Calculated properties

Calculations on CaBeGe (#129) with r²SCAN yield an upshift of the highest-wavenumber Raman line at 1% compressive linear strain of 12.3 cm-1.

Calculations on Ru2AlGe2 (#116) with r2SCAN+rVV10 yield an upshift of the highest-wavenumber Raman line at 1% compressive linear strain of 27.1 cm-1.

With r²SCAN, we obtain for Ta4CrSi3 (#140) an upshift of the highest-wavenumber Raman line at 1% compressive linear strain of 20.9 cm-1.